Computed values

CuDyOSe (No. 129) by r2SCAN → formation energy -2.21 eV/atom
Al₄Gd₄O₁₁ (No. 6) by r2SCAN → formation energy -3.40 eV/atom
PtLi₂H₂ (No. 71) by r2SCAN → formation energy -0.55 eV/atom
BaYZn3GaO7 (P63mc) by r2SCAN → formation energy -2.41 eV/atom